Computed values

Hf2TaIr5 [Pbam] was studied in DFT-LDA (remark: doubtful: it includes the strain energy of another functional's geometry), where its formation energy equals -0.8 eV/atom. Mo5 Ta1 W3 [Imm2, No. 44] was studied in GGA-PBEsol, where its formation energy equals -0.1 eV/atom. Within SOGGA11, La1 O8 Ta2 Y1 [C2, No. 5] is found to have a formation energy of -2.9 eV/atom. C1 Ge2 Si4 Sn1 [Cm, No. 8] was studied in MACE-MPA-0 (machine-learned potential), where its formation energy equals 0.3 eV/atom. Ga1 Mg1 Zn1 [P6̄m2, No. 187] was studied in r2SCAN meta-GGA, where its formation energy equals -0.1 eV/atom. Within MACE-MPA-0 (machine-learned potential), Mo3 N6 W2 Zr1 [P312, No. 149] is found to have a formation energy of -0.5 eV/atom. Within HSE06 hybrid DFT, Hg1 Pb1 S1 Se1 [P2/m, No. 10] is found to have a formation energy of -0.3 eV/atom. Within r²SCAN+SOC, N1 Ta1 [I4₁md, No. 109] (remark: doubtful: it includes the strain energy of another functional's geometry) is found to have a formation energy of -1.3 eV/atom. Experiment gives N1 Ta1 (phase not stated) a formation enthalpy of -58.2 kcal/mol (298 K). Ge2 V1 [P6₂22, No. 180] was studied in r2SCAN meta-GGA, where its formation energy equals -0.1 eV/atom. Ir1 Pt1 Te6 [R3̄, No. 148] was studied in GGA-PBEsol, where its formation energy equals -0.2 eV/atom. Within GGA-PBEsol, ordered Mg₀.₅Cd₀.₅S [Cm, No. 8] is found to have a formation energy of -1.0 eV/atom. Within r²SCAN+D3(BJ)-ATM, Au1 In4 Pd1 [P4/mmm, No. 123] is found to have a formation energy of -0.4 eV/atom. Au4 Ca1 Pd2 [I4/mmm, No. 139] was studied in DFT-LDA (remark: doubtful: it includes the strain energy of another functional's geometry), where its formation energy equals -0.4 eV/atom. Within HSE06 hybrid DFT, NiAg2CuIr3 [Cm] is found to have a formation energy of 0.4 eV/atom. In1 N1 Ti3 [C2/m, No. 12] was studied in GGA-PBEsol, where its formation energy equals -0.9 eV/atom. Mg6 O8 Ti1 [Fm3̄m, No. 225] was studied in rSCAN, where its formation energy equals -3.1 eV/atom. C6 Hf2 Nb7 [P1, No. 1] was studied in PET-OMAD-S (machine-learned potential), where its formation energy equals -0.7 eV/atom. A sheet of SnGeSe3 [P21/c] (1 layer) was studied in rVV10, where its formation energy equals -0.2 eV/atom. Mg1 Mn1 Si1 [P4/nmm, No. 129] was studied in HSE06 hybrid DFT (remark: doubtful: it includes the strain energy of another functional's geometry), where its formation energy equals 0.0 eV/atom. Within DFT-LDA, ordered MoSe₁.₂₅Te₀.₇₅ [Cm, No. 8] (remark: doubtful: it includes the strain energy of another functional's geometry) is found to have a formation energy of -0.5 eV/atom. BaSrZn2O4 [Amm2] was studied in GGA-PBEsol, where its formation energy equals -2.1 eV/atom. Within SOGGA, Al1 Ga3 In2 P4 Sb2 [Cm, No. 8] is found to have a formation energy of -0.1 eV/atom. Ga1 O1 Sc3 [P6₃/mmc, No. 194] was studied in GGA-PBEsol, where its formation energy equals -1.6 eV/atom. RbAgZnS2 [Cmme] was studied in AM05 (remark: doubtful: it includes the strain energy of another functional's geometry), where its formation energy equals -0.7 eV/atom. Within MACE-MPA-0+D3(BJ) (machine-learned potential), RbCdInIBr5 [P1] is found to have a formation energy of -1.3 eV/atom. Cs3 H1 O8 Se2 [C2/m, No. 12] was studied in vdW-DF-cx, where its formation energy equals -1.3 eV/atom. Within r2SCAN meta-GGA, Fe2PtNi4 [Cm] is found to have a formation energy of -0.1 eV/atom. Fe2 Mn6 Pd1 [C2/m, No. 12] was studied in GGA-PBEsol (remark: not the ground state; doubtful), where its formation energy equals 0.1 eV/atom. Within rMS-RPBEl, Cd5 S1 Se2 Te2 [Cm, No. 8] (remark: doubtful: it includes the strain energy of another functional's geometry) is found to have a formation energy of -0.3 eV/atom. Cd1 Te3 Zn2 [Imm2, No. 44] was studied in PET-OMat-S (machine-learned potential), where its formation energy equals -0.5 eV/atom. Within HSE06 hybrid DFT, CaMgAuAl [C2/m] (remark: doubtful: it includes the strain energy of another functional's geometry) is found to have a formation energy of -0.5 eV/atom. Within rev-vdW-DF2, TiAuAl2 [P4/mmm] (remark: doubtful: it includes the strain energy of another functional's geometry) is found to have a formation energy of -0.5 eV/atom.